First-principles data

- CaAg2F8 (I422): r2SCAN meta-GGA formation energy per atom -2.04 eV per atom
- CsRb2NbTe4 (I-42m): r2SCAN+rVV10 shifted to the HSE06 gap refractive index perpendicular to the c axis at 589 nm 2.92, refractive index for 589 nm light polarised parallel to the c-axis 2.87
- NbFeRh6 (P4/mmm): r2SCAN meta-GGA wavelength of the reflectance dip 700 nm, minimum reflectance of the dip 66 %
- BaPtAuAl5 (Imm2): r2SCAN meta-GGA C44 48.6 GPa, C55 53.1 GPa, C66 68.5 GPa
- SrSc4Pd5 (P4/mmm): r2SCAN meta-GGA V_zz at the Sr nucleus -9.85 ×10²¹ V/m², Sr-site field-gradient asymmetry parameter 0.00, absolute value of the nuclear quadrupole coupling constant of strontium 72.6 MHz, highest NQR transition frequency for Sr 12.1 MHz
- Au3Ga (Cmcm): r2SCAN meta-GGA Fermi-level DOS including spin-orbit effects 0.24 per eV per atom
- Sr3Ca5Mn3Fe5O24 (P1): r2SCAN+U Mn 3d orbital occupancy per atom 4.8, manganese 3d band centre (filled states only, Fermi level at zero) -4.07 eV, Fe 3d orbital occupancy per atom 5.6, iron 3d band centre (filled states only, Fermi level at zero) -5.98 eV, O 2p orbital occupancy per atom 5.1, oxygen 2p band centre (filled states only, Fermi level at zero) -2.60 eV
- NiIrZn (I4mm): r2SCAN meta-GGA avg. Bader vol. (Ni) 10.9 Å³, avg. Bader vol. (Ir) 16.4 Å³, avg. Bader vol. (Zn) 11.0 Å³
- Mg6Rh5Sn (Immm): r2SCAN meta-GGA interband contribution to ε_2 at 3 eV 8.0, interband contribution to ε_2 at 5 eV 5.9
- KLiPa2S5 (I4/mcm): r2SCAN shifted to the HSE06 gap computed absorption onset relative to the band gap 0.00 eV, direct-transition absorption onset at α = 10 × 10⁴ cm⁻¹ 0.87 eV, ideal solar cell efficiency for a 0.5 μm thick absorber with direct absorption only 26.4 %
- Sr3In3Ga (C2/m): r2SCAN meta-GGA formation energy per atom -0.56 eV per atom
- CeMnCl6 (C2/m): HSE06 hybrid DFT computed energy band gap 1.90 eV
- ScGa(BO3)2 (R-3): r2SCAN shifted to the HSE06 gap n(0) 1.81, optical dielectric constant 3.27, index of refraction at 589 nm 1.83, long-wavelength Δn 0.059, birefringence Δn at 589 nm 0.061, Abbe's number 59
- La5Sn3N (P63/mcm): r2SCAN meta-GGA interband contribution to ε_2 at 3 eV 9.6, interband contribution to ε_2 at 5 eV 10
- HfRhPtIn (I-4m2): r2SCAN meta-GGA B_0 191 GPa
- Sc2IrGa8 (P4/mmm): r2SCAN meta-GGA formation energy per atom -0.54 eV per atom
- SrCu4P2 (P42/mnm): r2SCAN meta-GGA formation energy per atom -0.44 eV per atom
- MgInSb (Pnma): r2SCAN+rVV10 C11 54.4 GPa, C12 23.3 GPa, C13 30.2 GPa, C22 57.3 GPa, C23 25.7 GPa, C33 57.4 GPa
- Zr3Mo (Imm2): r2SCAN meta-GGA absorption cross section per particle volume (C_abs/V) for a small sphere immersed in water, 400 to 700 nm 12 μm²/μm³, absorption cross section per particle volume (C_abs/V) for a small sphere immersed in water, 700 to 1350 nm 4.9 μm²/μm³
- TiRuIr2 (P4/mmm): r2SCAN meta-GGA L* 82, CIELAB red-green coordinate a* 0.00, CIE 1976 b* coordinate -6, C* (CIELAB color) 6
- Ce3Al (Pm-3m): r2SCAN meta-GGA Ce 5d partial density of states at the Fermi level per eV per Ce atom 0.57, Ce 4f partial density of states at the Fermi level per eV per Ce atom 1.44, Al 3p partial density of states at the Fermi level per eV per Al atom 0.24
- FrK2Au3Sb2 (R-3m): r2SCAN+rVV10 K 3p orbital occupancy per atom 6.0, mean energy of the filled potassium 3p states measured from the valence band edge -14.64 eV, Au 5d orbital occupancy per atom 9.8, mean energy of the filled gold 5d states measured from the valence band edge -3.61 eV, Sb 5s orbital occupancy per atom 1.7, mean energy of the filled antimony 5s states measured from the valence band edge -8.66 eV
- La4InAl3 (R-3m): r2SCAN meta-GGA B_0 52 GPa
- Ra2PoSe2 (I4/mmm): r2SCAN+rVV10 nearest-neighbour Po–Se distance 2.92 angstrom, nearest-neighbour Ra–Se distance 3.32 angstrom